Compound, Symmetry, Functional, Root-mean-square displacement of Sr along one axis at 0 K [Å], Root-mean-square displacement of Co along one axis at 0 K [Å], Root-mean-square displacement of N along one axis at 0 K [Å]
Sr3CoN3, #176, DFT (r2SCAN), 0.041, 0.041, 0.061